Simulation summary

r²SCAN on HSE06 geometries gives Ca on Hf's site next to N on O's site in monoclinic HfO2 (P21/c) (charge +1, spin 1, on the O site with 3 Hf at a mean 2.08 Å, about C1 symmetry, nucleus: O with 1 N at 1.26 Å, 2 Hf at 2.30 to 2.36 Å and 1 Ca at 2.43 Å, 1.26 Å from the atom with the most spin) (remark: in a test radical the isotropic part was over 25% off the all-electron value) an isotropic part of the ¹⁷O hyperfine tensor of -31.5 MHz and an anisotropic ¹⁷O hyperfine coupling constant b (A∥ = a + 2b) of 20.3 MHz. HSE06 (partly with r²SCAN force constants) + T-matrix and Boltzmann transport gives a Ni_Al center in wurtzite aluminum nitride (P63mc, #186) (1 × 10^20 defects per cm^3, each with charge -1 and 2 unpaired electrons, no phonon scattering by free carriers) (remark: the same calculation in r2SCAN missed its lab check on dopants that give free carriers; the defect's scattering is probably a little low; leaves out scattering by the defect's spin or reorientation; from a small supercell, whose images affect the defect strongly; the force constants are rough) a κ_L (⊥ c, 300 K) of 117 W m-1 K-1 and a phonon thermal conductivity parallel to the c-axis at T = 300 K of 126 W m-1 K-1. LAK on r²SCAN geometries gives an O atom (bonded to 1 In and 2 Ga at 1.86 to 2.17 Å) in amorphous indium gallium zinc oxide with an atomic ratio of In:Ga:Zn = 1:4:1 (pristine, quenched model 3) (remark: such values missed their lab check; a learned potential made the glass; the sign means little, as η is near 1) a ¹⁷O quadrupole coupling constant (C_Q) of -2.31 MHz. r²SCAN ΔSCF on r²SCAN+rVV10 geometries gives a C atom (in C4H10AlO; bonded to 3 H and Al) of the adsorbed product of the step AlMe2(OiPr) → AlMe(OiPr)* + Me* on bare Ge(100), with buckled dimers (p(2×2)) (coverage 0.78 per nm²) (remark: not checked against measurements; the product may have lower forms) a ΔBE(C 1s) vs. C bonded to 3 H and Al in AlMe2(OiPr)(g) of -0.99 eV, an initial-state part of the C 1s shift (relative to C bonded to 3 H and Al in gaseous AlMe2(OiPr)) of 1.06 eV and a screening contribution to the C 1s CLS vs. C bonded to 3 H and Al in gas-phase dimethylaluminum isopropoxide of -2.05 eV.